Computed values

trigonal Ta3W2Mo4 (space group P-3m1); r2SCAN+rVV10; net magnetic moment μ: 0.0 μB per atom